{"formula": "rutile SnO₂", "case": "pair made of N on the O site and Zn on the Sn site, defect charge +2, C1 point symmetry", "xc": "HSE06 at r2SCAN's lattice", "mean N–O distance (defect N to 2 O neighbours) [Å]": 1.352}
{"formula": "rhombohedral perovskite AlLaO₃", "case": "pair made of N on the O site and Sr on the La site, defect charge +2, C1 point symmetry", "xc": "HSE06 at r2SCAN's lattice", "mean N–O distance (defect N to 2 O neighbours) [Å]": 1.457}
{"formula": "alpha-Al₂O₃", "sg": "R3̄c, rhombohedral", "case": "pair made of Mg on the Al site and N on the O site, defect charge +3, C1 point symmetry", "xc": "PBEsol at r2SCAN's lattice", "mean N–O distance (defect N to 2 O neighbours) [Å]": 1.362}
{"formula": "HfO₂", "sg": "Pca2₁, orthorhombic", "case": "N on the O site, net charge +3, oxygen site of coordination number 3, defect symmetry C1", "xc": "RPBE at r2SCAN's lattice", "mean N–O distance (defect N to 2 O neighbours) [Å]": 1.464}